Calculated properties

Crystal, Symmetry, Functional, Shortest Mo–O bond length [angstrom], Shortest Nb–O bond length [angstrom], Shortest Cs–O bond length [angstrom]
CsNbMoO₆, P3, DFT-r2SCAN, 1.81, 1.87, 3.06